## Mg2Cd3STe4 (R3m), (11-20) surface, 8.9 Å film
PBEsol results
electron affinity: 3.7 eV

## AsSeCl, neutral v_{Cl} center in a sheet, supercell of 36 atoms
PBEsol results
remark: doubtful
electron affinity: 5.1 eV